Calculated properties

## nickel monosilicide, (001) surface slab, about 8 Å thick
r2SCAN meta-GGA results
work function: 4.6 eV

## B2 BeNi, (110) face, 7.3 Å film
r2SCAN meta-GGA results
work function: 5.2 eV

## ScGaS3 in P3m1, sheet, 3 layers
DFT-LDA results
remark: doubtful
work function: 7.3 eV

## InAg3 in I4/mmm, (100) surface, 4.2 Å film
optB88-vdW results
work function: 4.2 eV

## TaSnSe₄ in P2/m, monoclinic, nanosheet, 1 layer
optB86b-vdW results
work function: 5.4 eV

## YVS₆ in Pm, monoclinic, nanosheet, 2 layers
rVV10 results
remark: doubtful
work function: 6.0 eV

## lautite (CuAsS), (100) face, 22.3 Å film
DFT-LDA results
work function: 4.6 eV

## boron antimonide, neutral boron-site vacancy (V_B) in a sheet, 32-atom cell
DFT (PBE) results
work function: 4.7 eV

## Y₃C₂I in P3̄m1, trigonal, (112̄0) face, 5.6 Å film
DFT (PBE) results
work function: 3.0 eV

## Pt₂Se₃Te in P3m1, trigonal, nanosheet, 3 layers
r2SCAN meta-GGA results
remark: doubtful
work function: 5.3 eV

## CaNiZnP₂ in I4̄m2, tetragonal, (100) face, 5.8 Å film
r2SCAN meta-GGA results
work function: 4.2 eV

## W₂CoNi in Pmmm, orthorhombic, (110) face, 6.4 Å film
DFT (PBEsol) results
work function: 5.2 eV

## PtNiAl₂ in P2₁, monoclinic, (100) face, 14.2 Å film
DFT (PBE) results
work function: 4.5 eV

## Ga₂SeS, neutral gallium on the selenium site (Ga_Se) in a sheet, 32-atom cell
DFT (PBEsol) results
remark: doubtful
work function: 5.2 eV

## CoNiSi₂ in Pmc2₁, orthorhombic, (010) face, 17.3 Å film
DFT (PBEsol) results
work function: 4.2 eV

## HfSnS3Se, sheet
DFT (PBEsol) results
remark: doubtful
work function: 6.1 eV

## B2 CoFe in Pm3̄m, cubic, (110) face, 7.9 Å film
DFT (PBEsol) results
work function: 5.0 eV

## titanium(III) nitride, (110) surface slab, about 8 Å thick, with Zr for the outermost Ti
DFT (PBE) results
work function: 3.3 eV

## Hf₂ZrSnSe₈, nanosheet
revPBE results
work function: 5.9 eV

## indium metal in P6₃/mmc, hexagonal, (0001) face, 5.5 Å film
DFT (PBE) results
work function: 3.9 eV
observed: In (tetragonal, I4/mmm): work function = 4.12 eV

## Hf₃C₂N in I4/mmm, tetragonal, (001) face, 13.7 Å film
r2SCAN meta-GGA results
work function: 3.1 eV

## PdAu, (112̄0) surface slab, about 7 Å thick ({110} on the underlying cubic axes), with Pt for the outermost Pd
DFT (PBE) results
work function: 5.1 eV

## HfTi₅N₆ in C2/m, monoclinic, (100) face, 13.5 Å film
DFT (PBE) results
work function: 2.8 eV

## PtAu in P6̄m2, hexagonal, (112̄0) face, 9.7 Å film
r²SCAN+rVV10 results
work function: 5.2 eV